DFT results

According to MACE-MPA-0 (machine-learned potential), Cl substituting for S (ClS) in tetragonal ordered Mg0.25Zn0.75S [I-42m, #121] (1/16 substitution) has a substitution energy E_sub of -0.01 eV.
According to GGA-PBEsol, a (100)-oriented tetragonal MnRh5Cu2 surface [I4/mmm, #139] (9.4 Å thick layer) has an E_vac − EF of 4.98 eV.
At the optB88-vdW level, a (0001)-oriented rhombohedral Ir3Cu2 surface [R-3m, #166] (10.7 Å thick layer) shows a N(E) within ~0.2 eV of EF of 1.566 states/eV per atom.
According to LDA, trigonal AgTlGeF6 [P312, #149] (remark: doubtful: it includes the strain energy of another functional's geometry) has a heat of formation of -2.10 eV/atom.
According to GGA-PBEsol, Y2VO5 [C2/c] has a theoretical occupied-unoccupied gap of 0.104 eV.
According to GGA-PBEsol, the (100) surface of Ba4SbTe2Cl [I4/mmm] (13.7 Å film) has a surface energy per unit area of 0.29 J m⁻².
At the PET-OMAD-S (machine-learned potential) level, a neutral Cu-on-Hf antisite defect (CuHf) in cubic HfCu4Al [F-43m, #216] (48-atom host supercell, chemical potentials taken from the elemental phases) shows an energy of formation of 0.54 eV.
At the HSE level, monoclinic NbPt2Se2STe3 [Cm, #8] shows a N(E) within ~0.4 eV of EF of 0.394 states/eV per atom.
According to SCAN+rVV10, the (11-20) surface of Sc2PAs [R-3m] (3.8 Å film) has an ionisation energy of 4.92 eV.
At the HSE06+D3(BJ) level, a neutral vacant F site (VF) (site 4 of 6) in triclinic AuSb2F12 [P-1, #2] (cell size N_atoms = 30) (remark: doubtful: the average over energy may be far from the value at the Fermi level itself, and can even change the other way) shows a N(E) within ~0.4 eV of EF of 0.179 states/eV per atom.
According to MACE-MPA-0 (machine-learned potential), Si substituting for Al (SiAl) (6-fold site) in monoclinic Sc3Cu2Al7 [C2/m, #12] (1/21 substitution) has a substitution energy E_sub of 0.18 eV.
At the GGA-PBEsol level, rhombohedral SnGe4SSe4 [R3m, #160] (remark: without LO-TO splitting) shows a maximum zone-center phonon frequency (no LO-TO splitting) of 231 1/cm.